DFT results

Q: What does rev-vdW-DF2 give for Al3B3N5As in Amm2?
A: The calculated density is 2.796 g cm⁻³, the average nearest-neighbor distance is 1.623 Å, the unit-cell parameter a is 6.447 Å, the unit cell dimension b is 3.028 Å, the lattice constant c is 15.72 Å and the mean bond length between the As site and its 2 nearest neighbours is 1.835 Å.

Q: What does GGA-PBEsol give for intermetallic Nb$_{3}$Sn in P6$_{3}$/mmc, #194?
A: The calculated density is 8.951 g cm⁻³, the average nearest-neighbor distance is 2.843 Å, the unit-cell parameter a is 5.897 Å, the lattice constant c is 4.896 Å and the mean bond length between the Nb site and its 12 nearest neighbours is 2.958 Å.
Experiment gives Nb3Sn (Cr3Si type, Pm-3n) a density of 8.92 g/cm³ (from X-ray cell, X-ray density).

Q: What does GGA-PBE give for intermetallic Ni$_{2}$AuAg in C2/m, #12 ((100)-layered antiferromagnetic order)?
A: The calculated density is 12.08 g cm⁻³ and the average nearest-neighbor distance is 2.688 Å.

Task: estimate the GGA-PBE result for the titanium tantalum aluminum carbide TiTaAlC in P$\bar{3}$m1, #164 (P$\bar{3}$m1 atomic arrangement with 17% mixed pairs).
Answer: calculated density 7.830 g cm⁻³, average nearest-neighbor distance 2.324 Å, unit-cell parameter a 3.074 Å and lattice constant c 27.77 Å

Q: What does GGA-PBE give for CdCo3O4 in P-4m2 (remark: not the ground state)?
A: The calculated density is 5.754 g cm⁻³, the average nearest-neighbor distance is 1.994 Å, the unit-cell parameter a is 3.332 Å, the lattice constant c is 9.180 Å and the mean bond length between the Co site and its 4 nearest neighbours is 1.960 Å.

Q: What does GGA-PBEsol give for Fe$_{2}$O$_{3}$S$_{3}$Y$_{2}$ in P$\bar{4}$m2, #115?
A: The calculated density is 4.849 g cm⁻³, the average nearest-neighbor distance is 2.134 Å, the unit-cell parameter a is 3.624 Å, the lattice constant c is 11.31 Å and the mean bond length between the Fe site and its 5 nearest neighbours is 2.018 Å.

Task: estimate the GGA-PBE result for GeO$_{8}$Sn$_{3}$ in Cmmm, #65.
Answer: calculated density 6.490 g cm⁻³, average nearest-neighbor distance 1.996 Å, unit-cell parameter a 6.695 Å, unit cell dimension b 6.725 Å, lattice constant c 6.328 Å and mean bond length between the Sn site and its 6 nearest neighbours 2.085 Å

Q: What does GGA-PBEsol give for rock-salt SY?
A: The calculated density is 4.957 g cm⁻³, the average nearest-neighbor distance is 2.726 Å, the unit-cell parameter a is 5.452 Å and the mean bond length between the Y site and its 6 nearest neighbours is 2.726 Å.
Experimentally, it has a density of 4.92 g/cm³ (cubic) and a = 5.5 Å (NaCl structure).

Task: estimate the GGA-PBE result for HfO$_{6}$SnSrZr in R3m, #160.
Answer: calculated density 6.479 g cm⁻³, average nearest-neighbor distance 2.129 Å, unit-cell parameter a 5.891 Å, lattice constant c 14.63 Å and mean bond length between the Sn site and its 3 nearest neighbours 2.297 Å

Task: estimate the rev-vdW-DF2 result for Re$_{4}$SeTe$_{7}$ in P3m1, #156.
Answer: calculated density 9.393 g cm⁻³, average nearest-neighbor distance 2.674 Å, unit-cell parameter a 3.640 Å, lattice constant c 26.45 Å and mean bond length between the Re site and its 6 nearest neighbours 2.681 Å

Task: estimate the GGA-PBEsol result for HfTiN2 in Pmmn.
Answer: calculated density 10.12 g cm⁻³, average nearest-neighbor distance 2.165 Å, unit-cell parameter a 3.038 Å, unit cell dimension b 5.258 Å, lattice constant c 5.227 Å and mean bond length between the Ti site and its 6 nearest neighbours 2.156 Å

Q: What does GGA-PBE give for the yttrium aluminum oxide YAlO$_{3}$ in R32, #155?
A: The calculated density is 4.674 g cm⁻³, the average nearest-neighbor distance is 2.025 Å, the unit-cell parameter a is 5.379 Å, the lattice constant c is 13.94 Å and the mean bond length between the Y site and its 6 nearest neighbours is 2.278 Å.
Measurements on YAlO3 (orthorhombic perovskite, Pnma) find a density of 5.35 g/cm³.

Q: What does GGA-PBEsol give for TiNbAl2 in Fm-3m?
A: The calculated density is 5.027 g cm⁻³, the average nearest-neighbor distance is 2.754 Å, the unit-cell parameter a is 6.361 Å and the mean bond length between the Al site and its 8 nearest neighbours is 2.754 Å.

Task: estimate the GGA-PBE result for AuFLuP in R3m, #160.
Answer: calculated density 10.21 g cm⁻³, average nearest-neighbor distance 2.397 Å, unit-cell parameter a 4.094 Å, lattice constant c 14.18 Å and mean bond length between the Au site and its 4 nearest neighbours 2.473 Å

Q: What does GGA-PBEsol give for the magnesium tin oxide MgSnO$_{3}$ in C2/m, #12?
A: The calculated density is 5.149 g cm⁻³, the average nearest-neighbor distance is 1.964 Å, the unit-cell parameter a is 12.69 Å, the unit cell dimension b is 3.227 Å, the lattice constant c is 6.244 Å and the β (conventional cell) is 105.5 degrees.

Task: estimate the GGA-PBEsol result for intermetallic Au$_{2}$Sn in P6$_{3}$/mmc, #194.
Answer: calculated density 14.40 g cm⁻³, average nearest-neighbor distance 2.834 Å, unit-cell parameter a 4.907 Å, lattice constant c 5.671 Å and mean bond length between the Sn site and its 11 nearest neighbours 3.016 Å